Simulation summary

compound	symmetry	case	theory	result
AuCu4	I4/m	-	PET-OMAD-S (machine-learned potential)	shear modulus (Hill average) 40.99 GPa; Young's modulus (Hill average) 113.3 GPa; elastic constant C11 205.7 GPa; elastic constant C12 125.4 GPa; elastic constant C13 146.9 GPa; elastic constant C33 183.9 GPa
Sr4Cl3FAt4	I-42m, No. 121	-	PET-MAD-S 1.6+D3(BJ) (machine-learned potential)	shear modulus (Hill average) 10.97 GPa; Young's modulus (Hill average) 29.02 GPa; elastic constant C11 48.31 GPa; elastic constant C12 13.13 GPa; elastic constant C13 22.83 GPa; elastic constant C33 32.29 GPa
HfTa2V3C6	P4/mmm, No. 123	-	PET-MAD-S 1.6 (machine-learned potential)	shear modulus (Hill average) 152.3 GPa; Young's modulus (Hill average) 381.0 GPa; elastic constant C11 476.4 GPa; elastic constant C12 215.7 GPa; elastic constant C13 84.93 GPa; elastic constant C33 569.4 GPa
BaAlAu2Ga	I-4m2, No. 119	-	PET-OMat-S (machine-learned potential)	shear modulus (Hill average) 16.03 GPa; Young's modulus (Hill average) 43.76 GPa; elastic constant C11 90.83 GPa; elastic constant C12 45.28 GPa; elastic constant C13 37.90 GPa; elastic constant C33 69.24 GPa
Na2CdSnO4	I-4	-	MACE-MPA-0 (machine-learned potential)	shear modulus (Hill average) 17.03 GPa; Young's modulus (Hill average) 46.03 GPa; elastic constant C11 76.29 GPa; elastic constant C12 41.73 GPa; elastic constant C13 48.10 GPa; elastic constant C33 50.69 GPa
In2BiSb	P-4m2, No. 115	-	DFT (r2SCAN)	shear modulus (Hill average) 19.27 GPa; Young's modulus (Hill average) 49.74 GPa; highest zone-centre vibration of the computed cell 166.2 cm⁻¹; energy of mixing from InSb and InBi in the F-43m structure 4.887 meV/atom; Poisson's ratio (Hill average) 0.291; longitudinal speed of sound in a polycrystal 3.217 km/s
GaAl4N5	Imm2, No. 44	-	PET-OMat-S+D3(BJ) (machine-learned potential)	shear modulus (Hill average) 121.9 GPa; Young's modulus (Hill average) 302.6 GPa; Poisson's ratio (Hill average) 0.241; Vickers hardness (empirical estimate) 18.41 GPa; longitudinal speed of sound in a polycrystal 9.616 km/s; transverse speed of sound in a polycrystal 5.617 km/s
SrAgIn2Sn	I4mm, No. 107	-	SevenNet-0 (machine-learned potential)	shear modulus (Hill average) 6.81 GPa; Young's modulus (Hill average) 19.27 GPa; elastic constant C11 43.73 GPa; elastic constant C12 33.15 GPa; elastic constant C13 34.08 GPa; elastic constant C33 56.86 GPa
Al6P5Sb	P3m1, No. 156	-	DFT-PBEsol	shear modulus (Hill average) 40.16 GPa; Young's modulus (Hill average) 103.0 GPa; elastic constant C11 138.6 GPa; elastic constant C12 54.60 GPa; elastic constant C13 41.11 GPa; elastic constant C33 160.3 GPa
BaMgAuGa2	Imm2, No. 44	-	PET-OMat-S (machine-learned potential)	shear modulus (Hill average) 18.96 GPa; Young's modulus (Hill average) 50.08 GPa; Poisson's ratio (Hill average) 0.321; longitudinal speed of sound in a polycrystal 3.254 km/s; transverse speed of sound in a polycrystal 1.673 km/s; elastic Debye temperature 192.3 K
TaNb3Mn2	Fmm2, No. 42	-	MACE-MPA-0 (machine-learned potential)	shear modulus (Hill average) 46.20 GPa; Young's modulus (Hill average) 128.3 GPa; highest zone-centre vibration of the computed cell 254.1 cm⁻¹; energy of mixing from Nb2Mn and Ta2Mn in the I4/mcm structure 2.727 meV/atom; Poisson's ratio (Hill average) 0.388; longitudinal speed of sound in a polycrystal 5.104 km/s
Ca3SbBr2Cl	P4/mmm, No. 123	-	MACE-MPA-0 (machine-learned potential)	shear modulus (Hill average) 21.67 GPa; Young's modulus (Hill average) 53.42 GPa; highest zone-centre vibration of the computed cell 231.5 cm⁻¹; energy of mixing from Ca3SbBr3 and Ca3SbCl3 in the Pm-3m structure -1.496 meV/atom; Poisson's ratio (Hill average) 0.233; longitudinal speed of sound in a polycrystal 4.399 km/s
Pd9Mg2Zn	P-3m1, No. 164	-	PET-MAD-S 1.6 (machine-learned potential)	shear modulus (Hill average) 37.82 GPa; Young's modulus (Hill average) 103.6 GPa; highest zone-centre vibration of the computed cell 260.7 cm⁻¹; energy of mixing from Pd3Zn and Pd3Mg in the Pm-3m structure 3.547 meV/atom; Poisson's ratio (Hill average) 0.369; longitudinal speed of sound in a polycrystal 4.285 km/s
CsPN2	Fd-3m, No. 227	-	DFT (LDA)	shear modulus (Hill average) 133.4 GPa; Young's modulus (Hill average) 322.4 GPa; elastic constant C11 295.7 GPa; elastic constant C12 128.8 GPa; elastic constant C44 182.7 GPa
Y3OsZn2	P4/mmm, No. 123	-	PET-OMat-S (machine-learned potential)	shear modulus (Hill average) 36.39 GPa; Young's modulus (Hill average) 93.29 GPa; elastic constant C11 127.2 GPa; elastic constant C12 51.34 GPa; elastic constant C13 51.06 GPa; elastic constant C33 89.16 GPa
IrCuZnAl	I-4m2, No. 119	-	PET-OMAD-S (machine-learned potential)	shear modulus (Hill average) 70.89 GPa; Young's modulus (Hill average) 186.7 GPa; elastic constant C11 267.2 GPa; elastic constant C12 90.53 GPa; elastic constant C13 146.8 GPa; elastic constant C33 230.6 GPa
LaZnGe2Si	I4mm, No. 107	-	MACE-MPA-0 (machine-learned potential)	shear modulus (Hill average) 13.02 GPa; Young's modulus (Hill average) 36.72 GPa; elastic constant C11 86.01 GPa; elastic constant C12 68.88 GPa; elastic constant C13 50.52 GPa; elastic constant C33 98.08 GPa
CuSi2P3	Imm2, No. 44	-	SOGGA	shear modulus (Hill average) 54.19 GPa; Young's modulus (Hill average) 139.4 GPa; Poisson's ratio (Hill average) 0.287; longitudinal speed of sound in a polycrystal 7.344 km/s; transverse speed of sound in a polycrystal 4.016 km/s; elastic Debye temperature 513.4 K
CsRb2KI4	Cmmm, No. 65	-	PET-MAD-S 1.6 (machine-learned potential)	shear modulus (Hill average) 5.88 GPa; Young's modulus (Hill average) 14.77 GPa; highest zone-centre vibration of the computed cell 105.4 cm⁻¹; energy of mixing from Rb3KI4 and Cs3KI4 in the Cmmm structure -1.575 meV/atom; Poisson's ratio (Hill average) 0.256; longitudinal speed of sound in a polycrystal 2.270 km/s
cristobalite-type boron phosphate	-	pressure: 4 GPa	DFT (r2SCAN)	shear modulus (Hill average) 69.00 GPa; Young's modulus (Hill average) 160.2 GPa; elastic constant C11 171.7 GPa; elastic constant C12 -27.47 GPa; elastic constant C13 69.99 GPa
Al4CO4	I-4	-	SevenNet-l3i5+D3(BJ) (machine-learned potential)	shear modulus (Hill average) 56.18 GPa; Young's modulus (Hill average) 146.4 GPa; elastic constant C11 171.9 GPa; elastic constant C12 94.45 GPa; elastic constant C13 104.0 GPa; elastic constant C33 167.0 GPa
Mg4SeTe3	Cmmm, No. 65	-	DFT-PBEsol	shear modulus (Hill average) 34.98 GPa; Young's modulus (Hill average) 86.10 GPa; Poisson's ratio (Hill average) 0.231; longitudinal speed of sound in a polycrystal 4.583 km/s; transverse speed of sound in a polycrystal 2.711 km/s
B7P4Sb3	R3m	-	PET-OMAD-S (machine-learned potential)	shear modulus (Hill average) 95.30 GPa; Young's modulus (Hill average) 230.6 GPa; elastic constant C11 267.2 GPa; elastic constant C12 69.82 GPa; elastic constant C13 53.40 GPa; elastic constant C33 305.3 GPa
CdHgBe5S7	R3m, No. 160	-	PET-OMAD-S+D3(BJ) (machine-learned potential)	shear modulus (Hill average) 40.33 GPa; Young's modulus (Hill average) 104.0 GPa; elastic constant C11 129.6 GPa; elastic constant C12 47.48 GPa; elastic constant C13 49.50 GPa; elastic constant C33 199.1 GPa